DFT results

## orthorhombic lithium strontium nickel nitride (Li3Sr3Ni4N4) (space group Immm, no. 71), (101) face
DFT (r2SCAN) results
vacuum work function: 2.6 eV

## Co3Al2B2 (space group Cmmm), (101) surface
DFT (r2SCAN) results
vacuum work function: 4.9 eV

## Al23B50 (space group P-1), (001) surface
DFT (r2SCAN) results
vacuum work function: 4.4 eV

## Cu7S4 (space group Pnma), (101) surface
DFT (r2SCAN) results
vacuum work function: 5.2 eV